First-principles data

half-Heusler MgCuSb in F-43m by r2SCAN => theoretical bandgap 0.0 eV
Pb12HgZr11O36 in P1 by G0W0 with spin-orbit coupling => theoretical bandgap 1.9 eV
Nb4O5 in P42/nmc by r2SCAN+rVV10 => theoretical bandgap 0.3 eV
Ba8AgBi8Cl39 in P2 by HSEsol => theoretical bandgap 0.9 eV
Cs2CaGeO4 in I-4 by r2SCAN => theoretical bandgap 4.2 eV
Li3CdSbO5 in P-1 by DD-r2SCANH with spin-orbit coupling => theoretical bandgap 5.0 eV
Bi2Sn2Se5 in P21/m by HSE06 => theoretical bandgap 0.8 eV
Ba4Pd2HfO8 in I-4m2 by HSE06 => theoretical bandgap 1.8 eV